Relaxed structures from a DFT study of interstitial Na at the threading mixed (a+c) dislocation in GaN (P63mc)

They can include metastable forms and reference structures, such as a clean host or a free molecule. Learned potentials proposed many of the starting structures, and made any amorphous part.

The defect in the dipole's cell (Ga336N336Na, charge +3), relaxed in r2SCAN:
673
Lattice="19.2073 -19.3712 2.4399 18.9034 19.3712 -3.2153 0 0 10.3674" pbc="T T T"
N 21.718 9.215 -1.774
N 16.976 11.981 -1.833
N 23.348 11.997 -1.79
N 15.521 14.821 -1.761
N 20.186 11.981 -1.743
N 18.757 14.762 -1.634
N 21.94 14.762 -1.625
Ga 28.042 7.458 -1.522
Ga 13.694 10.129 -1.521
Ga 15.306 7.272 -1.363
Ga 26.453 10.167 -1.378
N 20.642 17.536 -1.416
N 17.466 17.567 -1.415
Ga 16.911 10.101 -1.25
Ga 15.37 12.922 -1.269
Ga 24.91 7.432 -1.21
Ga 23.305 10.161 -1.179
Ga 24.945 12.917 -1.184
Ga 26.609 4.732 -1.141
Ga 18.554 7.342 -1.132
Ga 21.758 7.39 -1.087
Ga 20.126 10.129 -1.138
Ga 18.598 12.891 -1.104
Ga 21.789 12.907 -1.079
Ga 17.196 15.695 -0.973
Ga 20.331 4.613 -0.917
Ga 23.498 4.658 -0.95
Ga 20.386 15.673 -0.92
Ga 28.583 2.108 -0.805
Ga 25.433 1.936 -0.718
Ga 19.103 18.455 -0.694
Ga 35.351 0.98 -0.615
Ga 32.211 1.279 -0.628
Ga 19.132 1.824 -0.634
Ga 22.284 1.872 -0.649
Ga 30.302 -0.486 -0.491
Ga 24.185 -0.879 -0.356
Ga 27.299 -0.765 -0.402
N 32.568 4.783 -0.398
N 7.084 4.645 -0.273
Ga 12.854 0.54 -0.131
Ga 34.176 3.792 -0.126
N 10.358 4.572 -0.099
Ga 9.88 0.844 0.035
Ga 6.732 0.916 0.047
N 8.866 7.398 -0.05
Ga 29.348 -3.462 0.115
Ga 3.575 0.924 0.06
N 10.531 10.205 0.129
N 29.548 4.813 0.244
N 12.122 7.309 0.244
N 31.354 -4.399 0.277
Ga 16.794 -3.796 0.299
Ga 5.446 3.701 0.269
Ga 8.652 3.667 0.341
N 13.726 4.391 0.428
N 27.979 7.481 0.418
Ga 7.21 6.473 0.461
N 13.752 10.102 0.452
Ga 11.926 3.573 0.568
N 15.34 7.252 0.61
N 26.408 10.191 0.565
N 12.209 -4.758 0.722
Ga 31.188 4.1 0.683
Ga 10.425 6.409 0.657
N 24.888 7.427 0.735
N 16.929 10.105 0.716
N 15.399 12.944 0.707
Ga 15.399 -6.586 0.817
Ga 31.296 -6.317 0.799
N 26.585 4.706 0.801
N 18.569 7.322 0.83
N 20.122 10.133 0.819
N 23.282 10.172 0.77
N 24.902 12.952 0.764
N 10.649 -7.429 0.876
N 17.125 4.491 0.93
Ga 29.605 6.623 0.865
N 21.758 7.379 0.866
Ga 12.08 9.179 0.899
N 18.592 12.913 0.856
N 21.762 12.931 0.874
N 20.355 4.58 1.042
N 23.508 4.636 1
Ga 13.678 6.277 1.041
Ga 28.019 9.284 1.049
N 17.197 15.732 0.99
N 20.353 15.708 1.035
N 33.476 -1.677 1.052
N 28.634 2.038 1.149
Ga 13.784 11.905 1.138
N 7.557 -7.382 1.231
Ga 13.858 -4.036 1.166
N 25.456 1.913 1.239
Ga 15.311 9.124 1.22
Ga 12.282 -6.58 1.324
N 9.232 -4.662 1.267
Ga 33.152 -3.585 1.266
N 35.364 1.02 1.344
N 32.248 1.382 1.316
N 16 1.634 1.346
N 19.156 1.778 1.324
N 22.312 1.842 1.307
Ga 26.497 6.552 1.301
Ga 24.881 9.258 1.336
N 19.063 18.497 1.259
N 30.29 -0.498 1.444
Ga 28.186 3.871 1.386
Ga 16.965 6.381 1.415
Ga 18.528 9.186 1.419
Ga 16.975 11.956 1.387
Ga 23.349 11.994 1.444
Ga 10.696 -9.236 1.487
N 6.17 -4.604 1.498
N 27.237 -0.745 1.54
Ga 20.193 6.448 1.549
Ga 23.366 6.491 1.512
Ga 21.724 9.226 1.458
Ga 20.179 11.97 1.484
Ga 15.586 14.784 1.462
N 11.199 -1.987 1.568
N 21.054 -0.961 1.64
N 24.191 -0.907 1.597
Ga 15.592 3.508 1.585
Ga 18.757 14.737 1.592
Ga 21.926 14.746 1.606
N 8.062 -1.848 1.688
N 14.75 -1.378 1.693
N 17.887 -1.058 1.707
Ga 18.805 3.649 1.74
Ga 25.114 3.764 1.667
Ga 9.166 -6.504 1.776
Ga 10.833 -3.826 1.848
N 4.904 -1.829 1.767
Ga 35.16 -0.863 1.767
Ga 32.148 -0.482 1.85
N 12.829 0.569 1.799
Ga 21.986 3.705 1.758
N 34.145 3.876 1.809
Ga 17.469 17.54 1.816
Ga 20.623 17.516 1.813
N 22.992 -3.705 1.915
N 26.149 -3.651 1.933
N 19.853 -3.749 1.999
N 29.188 -3.357 1.965
N 3.602 0.945 2.014
N 6.762 0.942 2.001
N 9.897 0.883 1.988
Ga 23.94 0.966 2.02
Ga 27.1 1.114 1.964
Ga 30.362 1.543 2.024
N 23.074 -14.72 2.126
Ga 7.768 -3.707 2.136
Ga 17.661 0.83 2.094
Ga 20.79 0.913 2.062
Ga 33.878 2.028 2.131
N 19.904 -14.718 2.191
N 21.618 -6.488 2.171
N 24.813 -6.456 2.152
N 16.759 -3.884 2.237
Ga 28.836 -1.521 2.233
Ga 14.652 0.576 2.243
N 5.474 3.723 2.227
N 21.633 -11.978 2.265
N 24.833 -11.963 2.254
N 20.093 -9.248 2.347
N 23.271 -9.224 2.252
N 26.494 -9.188 2.322
N 28.07 -6.376 2.317
Ga 4.642 -3.689 2.261
Ga 25.806 -1.774 2.329
N 8.688 3.7 2.304
N 16.787 -14.654 2.378
N 18.476 -11.967 2.422
N 18.469 -6.541 2.355
Ga 19.537 -1.885 2.421
Ga 22.678 -1.836 2.356
Ga 12.874 -1.396 2.401
Ga 9.7 -1.001 2.388
N 7.236 6.492 2.421
Ga 19.62 -18.447 2.537
Ga 16.387 -2.036 2.519
Ga 3.358 -0.919 2.499
Ga 6.522 -0.926 2.457
N 11.961 3.593 2.53
N 31.053 3.761 2.496
N 16.936 -9.258 2.604
Ga 24.617 -4.581 2.633
N 10.465 6.428 2.624
Ga 21.481 -15.678 2.728
N 15.335 -11.936 2.737
Ga 21.467 -4.625 2.668
Ga 27.858 -4.451 2.715
Ga 11.56 1.696 2.715
Ga 8.382 1.822 2.732
Ga 2.055 1.853 2.741
Ga 5.216 1.856 2.718
Ga 18.344 -15.671 2.838
Ga 23.234 -7.371 2.828
N 15.338 -6.561 2.756
N 31.419 -6.422 2.78
Ga 18.38 -4.689 2.84
N 29.545 6.549 2.803
Ga 20.066 -12.915 2.937
Ga 23.226 -12.902 2.853
Ga 21.698 -10.152 2.93
Ga 24.876 -10.118 2.909
Ga 20.087 -7.413 2.935
Ga 26.444 -7.313 2.888
Ga 7.099 4.619 2.949
Ga 32.671 4.685 2.851
N 12.121 9.19 2.872
Ga 28.081 -10.113 3.05
N 13.787 -9.238 2.996
N 13.721 -3.791 2.989
Na 31.013 -2.562 3.036
N 13.736 6.288 3.019
N 27.973 9.252 2.99
Ga 18.554 -10.162 3.106
Ga 10.356 4.532 3.113
N 13.737 12.036 3.108
Ga 16.943 -12.881 3.168
N 12.204 -11.891 3.183
Ga 16.97 -7.445 3.22
Ga 29.672 -7.286 3.182
N 26.448 6.498 3.245
Ga 8.849 7.381 3.167
N 15.323 9.152 3.19
N 12.217 -6.523 3.265
Ga 15.321 -4.729 3.312
N 33.201 -3.584 3.253
N 28.096 3.761 3.331
N 24.856 9.238 3.281
Ga 10.488 10.184 3.34
Ga 15.416 -10.143 3.433
N 10.639 -9.201 3.428
N 16.985 6.369 3.38
N 18.536 9.187 3.379
N 21.718 9.215 3.41
N 16.976 11.982 3.35
N 20.186 11.981 3.441
N 23.348 11.997 3.393
N 15.516 14.832 3.427
N 15.537 3.514 3.527
Ga 29.7 4.763 3.49
N 20.184 6.424 3.505
N 23.338 6.453 3.462
Ga 12.08 7.287 3.455
Ga 13.834 -12.797 3.578
N 25.066 3.694 3.615
N 18.756 14.763 3.552
N 21.94 14.762 3.559
Ga 13.844 -7.449 3.657
N 9.111 -6.457 3.719
Ga 31.909 -4.886 3.736
N 35.14 -0.812 3.723
N 18.766 3.617 3.698
N 21.943 3.658 3.711
Ga 13.766 4.413 3.661
Ga 28.041 7.46 3.662
Ga 13.694 10.122 3.68
N 10.745 -3.738 3.79
N 32.081 -0.59 3.816
Ga 15.307 7.271 3.824
Ga 26.452 10.168 3.805
N 20.643 17.537 3.769
N 17.465 17.569 3.772
Ga 12.268 -10.103 3.855
N 27.087 1.004 3.926
Ga 16.912 10.102 3.935
Ga 15.372 12.928 3.918
Ga 12.358 -4.733 3.966
N 17.613 0.788 4.043
N 20.743 0.862 4.015
N 23.898 0.907 3.977
N 30.31 1.402 3.967
Ga 26.61 4.733 4.043
Ga 24.91 7.433 3.974
Ga 20.126 10.129 4.047
Ga 23.305 10.161 4.005
Ga 24.944 12.918 4
Ga 10.711 -7.416 4.12
N 7.71 -3.655 4.083
N 33.855 2.086 4.077
Ga 17.087 4.547 4.145
Ga 18.555 7.342 4.052
Ga 21.758 7.39 4.098
Ga 18.598 12.892 4.082
Ga 21.789 12.907 4.105
N 4.594 -3.648 4.212
N 28.987 -1.702 4.233
N 14.614 0.546 4.175
Ga 23.501 4.656 4.236
Ga 17.196 15.696 4.222
N 22.649 -1.887 4.311
N 25.819 -1.831 4.288
Ga 33.524 -1.666 4.303
N 12.825 -1.329 4.336
N 9.652 -0.949 4.349
Ga 20.332 4.613 4.267
Ga 20.385 15.673 4.265
N 19.492 -1.939 4.375
N 6.471 -0.88 4.413
Ga 28.585 2.12 4.38
N 19.64 -18.421 4.492
Ga 7.579 -7.382 4.473
Ga 9.256 -4.691 4.51
N 16.384 -2.116 4.468
N 3.31 -0.877 4.453
Ga 22.288 1.872 4.535
Ga 25.442 1.929 4.472
Ga 19.103 18.456 4.491
N 21.427 -4.664 4.619
N 24.619 -4.616 4.593
Ga 35.365 0.988 4.572
Ga 32.224 1.264 4.581
Ga 15.984 1.714 4.569
Ga 19.134 1.824 4.55
N 21.498 -15.658 4.681
Ga 6.161 -4.621 4.735
N 27.899 -4.542 4.696
Ga 30.266 -0.422 4.719
N 11.502 1.784 4.676
N 2.007 1.893 4.694
N 5.175 1.895 4.673
N 8.349 1.868 4.689
N 18.345 -15.642 4.787
N 23.236 -12.887 4.807
N 23.216 -7.385 4.783
N 18.304 -4.743 4.784
Ga 11.151 -2.068 4.798
Ga 24.197 -0.879 4.831
Ga 27.336 -0.792 4.81
N 32.568 4.78 4.786
N 20.057 -12.9 4.886
N 21.684 -10.149 4.88
N 24.885 -10.117 4.867
N 20.041 -7.43 4.882
N 26.45 -7.336 4.853
Ga 8.027 -1.88 4.915
Ga 14.738 -1.282 4.933
Ga 17.878 -0.993 4.93
Ga 21.044 -0.923 4.869
N 7.085 4.645 4.911
N 28.113 -10.11 5.016
Ga 4.876 -1.851 4.996
N 16.91 -12.858 5.109
N 18.516 -10.16 5.051
Ga 22.989 -3.674 5.145
Ga 12.855 0.541 5.053
Ga 34.176 3.791 5.059
N 10.359 4.574 5.086
N 8.867 7.4 5.134
N 16.896 -7.47 5.162
N 29.727 -7.285 5.155
Ga 19.851 -3.71 5.233
Ga 26.183 -3.625 5.158
Ga 9.881 0.845 5.219
Ga 3.577 0.924 5.244
Ga 6.734 0.916 5.231
Ga 18.109 -17.503 5.251
N 15.198 -4.806 5.251
N 10.532 10.213 5.313
Ga 19.959 -14.751 5.426
Ga 23.109 -14.746 5.356
N 15.355 -10.16 5.374
Ga 21.619 -6.462 5.403
Ga 24.794 -6.428 5.378
Ga 29.426 -3.561 5.394
N 29.547 4.809 5.429
N 12.124 7.317 5.428
N 13.759 -12.846 5.517
Ga 21.663 -11.988 5.499
Ga 24.839 -11.972 5.48
Ga 23.275 -9.213 5.482
Ga 26.473 -9.187 5.544
Ga 28.016 -6.375 5.53
N 31.398 -4.439 5.473
Ga 16.795 -3.796 5.483
Ga 5.447 3.701 5.453
Ga 8.653 3.668 5.525
Ga 16.866 -14.699 5.62
Ga 20.12 -9.238 5.584
N 13.765 -7.474 5.597
Ga 18.494 -6.513 5.596
N 13.727 4.395 5.612
Ga 7.21 6.474 5.645
N 27.979 7.479 5.602
N 13.738 10.15 5.647
Ga 18.529 -11.983 5.662
N 26.408 10.19 5.749
N 12.204 -10.131 5.794
Ga 16.985 -9.268 5.846
Ga 11.927 3.575 5.753
Ga 10.427 6.413 5.841
N 15.335 7.266 5.795
N 12.21 -4.758 5.906
Ga 31.186 4.093 5.866
N 24.889 7.426 5.919
N 16.928 10.111 5.899
N 15.397 12.952 5.883
N 24.901 12.951 5.948
Ga 15.402 -11.972 5.979
Ga 15.4 -6.586 6.001
Ga 31.281 -6.366 6.047
N 26.587 4.702 5.985
Ga 29.605 6.619 6.049
N 18.569 7.324 6.014
N 20.122 10.133 6.003
N 23.282 10.171 5.954
N 18.588 12.913 6.041
N 10.649 -7.428 6.06
N 17.125 4.495 6.114
N 21.759 7.377 6.05
Ga 12.083 9.193 6.084
N 21.76 12.931 6.058
Ga 13.847 -9.268 6.24
N 33.483 -1.664 6.24
N 20.357 4.58 6.225
N 23.514 4.63 6.185
Ga 13.677 6.283 6.225
Ga 28.019 9.283 6.233
N 17.173 15.726 6.179
N 20.346 15.707 6.22
Ga 13.858 -4.036 6.35
N 28.644 2.032 6.333
Ga 13.743 11.999 6.324
Ga 12.276 -11.925 6.426
N 7.557 -7.382 6.415
N 25.478 1.893 6.428
Ga 15.299 9.148 6.401
N 19.055 18.495 6.444
Ga 12.282 -6.58 6.508
N 9.232 -4.661 6.451
Ga 33.164 -3.551 6.507
N 35.371 1.023 6.528
N 32.252 1.331 6.516
N 16.002 1.635 6.53
N 19.159 1.779 6.508
N 22.32 1.838 6.492
Ga 26.497 6.548 6.485
Ga 24.88 9.256 6.519
N 30.278 -0.489 6.625
Ga 28.185 3.861 6.575
Ga 16.962 6.388 6.598
Ga 18.525 9.189 6.603
Ga 21.724 9.225 6.641
Ga 16.965 11.962 6.568
Ga 23.348 11.994 6.628
Ga 15.532 14.778 6.639
Ga 10.696 -9.235 6.671
N 6.17 -4.604 6.682
Ga 20.193 6.448 6.733
Ga 23.368 6.487 6.696
Ga 20.176 11.971 6.668
N 11.2 -1.987 6.752
N 21.064 -0.962 6.824
N 24.217 -0.914 6.783
N 27.334 -0.816 6.755
Ga 15.593 3.509 6.768
Ga 25.122 3.751 6.849
Ga 18.742 14.738 6.774
Ga 21.922 14.746 6.789
N 8.062 -1.847 6.872
N 14.752 -1.377 6.878
N 17.891 -1.057 6.891
Ga 18.806 3.65 6.923
Ga 21.989 3.702 6.941
Ga 9.166 -6.504 6.959
Ga 10.833 -3.825 7.032
N 4.905 -1.829 6.951
Ga 35.162 -0.853 6.965
N 12.829 0.569 6.982
N 34.143 3.866 6.991
Ga 17.453 17.537 6.994
Ga 20.617 17.515 6.996
N 23.007 -3.707 7.099
N 26.189 -3.663 7.114
Ga 32.095 -0.577 7.092
Ga 27.133 1.065 7.139
N 18.061 -17.453 7.204
N 19.858 -3.749 7.183
N 3.602 0.945 7.198
N 6.762 0.942 7.184
N 9.898 0.883 7.172
Ga 20.794 0.912 7.245
Ga 23.95 0.96 7.204
Ga 30.373 1.535 7.216
N 23.075 -14.72 7.31
N 24.815 -6.458 7.336
Ga 7.768 -3.706 7.32
N 29.377 -3.484 7.279
Ga 17.663 0.83 7.277
Ga 33.87 2.014 7.311
N 19.905 -14.718 7.374
N 21.633 -11.978 7.449
N 24.833 -11.964 7.437
N 23.271 -9.224 7.436
N 21.62 -6.487 7.354
N 16.762 -3.884 7.42
Ga 4.641 -3.689 7.446
Ga 14.653 0.576 7.426
N 5.475 3.723 7.41
N 20.093 -9.247 7.531
N 26.492 -9.192 7.506
N 18.47 -6.54 7.539
N 28.064 -6.397 7.494
Ga 22.693 -1.837 7.538
Ga 25.845 -1.782 7.512
Ga 28.995 -1.622 7.489
N 8.688 3.7 7.487
N 16.787 -14.656 7.563
N 18.476 -11.967 7.606
Ga 19.543 -1.884 7.604
Ga 12.875 -1.396 7.584
Ga 9.7 -1.001 7.571
Ga 6.522 -0.926 7.641
N 7.237 6.492 7.605
Ga 19.626 -18.445 7.721
Ga 16.39 -2.035 7.702
Ga 3.358 -0.919 7.684
N 11.962 3.593 7.715
N 31.056 3.753 7.681
N 16.936 -9.258 7.788
Ga 24.634 -4.581 7.816
N 10.465 6.429 7.808
Ga 21.483 -15.678 7.912
N 15.334 -11.937 7.921
N 15.338 -6.561 7.94
Ga 21.475 -4.624 7.851
Ga 27.87 -4.484 7.909
Ga 11.561 1.696 7.899
Ga 8.382 1.822 7.915
Ga 2.056 1.853 7.925
Ga 5.216 1.856 7.902
Ga 18.347 -15.669 8.023
Ga 23.226 -12.902 8.037
Ga 23.234 -7.37 8.012
N 31.378 -6.329 7.997
Ga 18.383 -4.688 8.023
Ga 32.673 4.681 8.033
N 29.546 6.546 7.987
Ga 20.067 -12.914 8.121
Ga 21.698 -10.151 8.113
Ga 24.875 -10.121 8.094
Ga 20.087 -7.412 8.119
Ga 26.439 -7.32 8.075
Ga 7.099 4.62 8.133
N 12.119 9.191 8.056
Ga 28.083 -10.11 8.234
N 13.787 -9.239 8.18
N 13.722 -3.791 8.173
N 13.736 6.289 8.203
N 27.974 9.251 8.173
Ga 18.554 -10.162 8.29
Ga 10.356 4.532 8.296
N 13.741 12.042 8.289
Ga 16.943 -12.881 8.352
N 12.204 -11.893 8.367
Ga 16.97 -7.444 8.403
Ga 29.666 -7.277 8.373
N 12.217 -6.523 8.449
N 26.448 6.497 8.428
Ga 8.85 7.382 8.35
N 15.323 9.153 8.37
Ga 15.322 -4.729 8.496
N 33.187 -3.543 8.46
N 28.096 3.758 8.518
N 24.856 9.238 8.465
Ga 10.489 10.191 8.524
Ga 15.415 -10.144 8.616
N 10.639 -9.202 8.612
N 16.985 6.369 8.563
N 23.338 6.454 8.645
Ga 12.08 7.288 8.637
N 18.537 9.187 8.563
N 15.536 3.514 8.71
Ga 29.7 4.759 8.672
N 20.183 6.424 8.689
Ga 13.833 -12.798 8.761
Ga 13.844 -7.449 8.841
Ga 31.577 -4.548 8.758
N 25.063 3.696 8.796
Ga 13.765 4.412 8.843
N 9.11 -6.458 8.903
N 35.117 -0.818 8.914
N 18.765 3.617 8.881
N 21.942 3.658 8.894
Ga 12.268 -10.104 9.038
N 10.745 -3.739 8.973
N 32.082 -0.573 9.028
Ga 12.359 -4.733 9.15
N 27.072 1.011 9.099
N 17.611 0.788 9.226
N 20.74 0.862 9.198
N 23.892 0.907 9.16
N 30.295 1.381 9.153
Ga 10.711 -7.416 9.304
N 7.709 -3.655 9.267
N 33.853 2.093 9.259
Ga 17.086 4.548 9.327
N 4.592 -3.648 9.396
N 28.94 -1.698 9.449
Ga 33.48 -1.718 9.45
N 14.612 0.546 9.359
N 22.64 -1.889 9.492
N 25.798 -1.836 9.467
N 12.824 -1.329 9.52
N 9.651 -0.95 9.532
N 19.488 -1.94 9.558
N 3.306 -0.878 9.637
N 6.469 -0.881 9.597
N 19.641 -18.42 9.676
Ga 7.579 -7.383 9.656
Ga 9.255 -4.691 9.694
N 16.382 -2.117 9.651
N 21.422 -4.666 9.801
N 24.606 -4.619 9.774
Ga 15.983 1.714 9.752
N 21.499 -15.657 9.864
Ga 6.159 -4.621 9.918
N 27.857 -4.554 9.863
N 11.501 1.784 9.859
N 2.004 1.892 9.878
N 5.174 1.895 9.856
N 8.348 1.867 9.872
N 18.346 -15.642 9.972
N 23.237 -12.887 9.991
N 23.214 -7.386 9.967
N 26.449 -7.337 10.041
N 18.302 -4.744 9.967
Ga 11.15 -2.069 9.981
N 20.057 -12.9 10.07
N 21.683 -10.149 10.064
N 24.885 -10.117 10.051
N 20.04 -7.431 10.066
Ga 8.026 -1.88 10.098
Ga 14.737 -1.282 10.116
Ga 17.876 -0.993 10.113
Ga 21.038 -0.923 10.052
N 18.516 -10.161 10.234
N 28.115 -10.108 10.2
Ga 4.873 -1.851 10.18
N 16.909 -12.86 10.293
N 16.895 -7.471 10.346
N 29.725 -7.28 10.344
Ga 22.982 -3.675 10.328
Ga 26.165 -3.625 10.345
Ga 18.111 -17.502 10.438
N 15.197 -4.806 10.434
Ga 19.849 -3.711 10.416
Ga 23.109 -14.746 10.54
Ga 19.959 -14.751 10.61
N 15.355 -10.161 10.557
Ga 21.617 -6.463 10.587
Ga 24.792 -6.428 10.561
N 13.76 -12.849 10.701
Ga 21.662 -11.988 10.683
Ga 24.84 -11.972 10.664
Ga 23.275 -9.214 10.666
Ga 26.473 -9.186 10.728
Ga 28.016 -6.363 10.717
Ga 16.863 -14.703 10.803
Ga 18.528 -11.985 10.846
Ga 20.12 -9.239 10.768
N 13.764 -7.474 10.781
Ga 18.494 -6.513 10.78
N 12.204 -10.132 10.978
Ga 16.985 -9.269 11.03
Ga 15.401 -11.974 11.162
Ga 13.846 -9.269 11.424
Ga 12.276 -11.927 11.61
N 18.054 -17.456 12.39
